Crystal & Space group & Method & Plasma frequency [eV] & Rms Fermi velocity [×10⁵ m/s] & Resistivity times mean free path [×10⁻¹⁶ Ω m²] & Lowest plasma frequency [eV] & Highest plasma frequency [eV] & Resistivity times mean free path along best axis [×10⁻¹⁶ Ω m²] \\
\hline
Nb3Pt2Ru & Pmma & DFT-r2SCAN & 4.28 & 3.94 & 11.6 & 2.89 & 5.31 & 7.74 \\
ordered SrPt2Ga0.5Al1.5 & P-4m2 & DFT-r2SCAN & 4.92 & 6.35 & 13.7 & 3.35 & 5.54 & 10.7 \\
Ba6Ag2Al & Fmmm & r²SCAN+rVV10 & 2.55 & 3.40 & 27.4 & 2.41 & 2.77 & 23.5 \\
Al2Ir2Y & I4/mmm & DFT-r2SCAN & 5.42 & 6.57 & 11.4 & 4.97 & 5.63 & 10.6 \\
AuCaGa3 & Cmcm & DFT-r2SCAN & 5.66 & 8.95 & 14.3 & 5.39 & 5.88 & 13.2 \\
Ca2AgSi3 & Fmmm & DFT-r2SCAN & 1.92 & 4.91 & 67.0 & 1.59 & 2.36 & 46.6 \\
ordered Hf0.5Zr0.5As & P6_3mc & DFT-r2SCAN & 2.97 & 4.54 & 27.8 & 2.28 & 3.26 & 23.9 \\
Al3La2Sn3 & Pmmm & DFT-r2SCAN & 5.76 & 7.82 & 12.6 & 5.13 & 6.25 & 11.2 \\
Al2Au2Zr & P4/nmm & DFT-r2SCAN & 4.42 & 6.11 & 16.6 & 3.82 & 4.70 & 15.2 \\
SrFeNiAs2 & I-4m2 & DFT-r2SCAN & 2.30 & 2.88 & 27.8 & 1.45 & 2.62 & 21.5 \\
AgSe4SnTe & Imma & r²SCAN+rVV10 & 2.41 & 4.04 & 36.0 & 1.76 & 3.22 & 20.1 \\
ScPd4Pt & Cmmm & DFT-r2SCAN & 4.25 & 3.30 & 11.7 & 4.16 & 4.31 & 11.1 \\
GaIn2Mg3 & Cmmm & DFT-r2SCAN & 8.88 & 13.4 & 8.76 & 8.21 & 9.20 & 8.23 \\
ZnAl5 & Cm & DFT-r2SCAN & 11.10 & 14.2 & 5.94 & 10.50 & 11.70 & 5.45 \\
Mn3InSb5 & P6/mmm & DFT-r2SCAN & 3.67 & 5.34 & 21.2 & 1.14 & 4.42 & 14.9 \\
CIr2Rh4Sc2 & I4/mmm & DFT-r2SCAN & 5.04 & 5.34 & 10.6 & 4.96 & 5.19 & 10.2 \\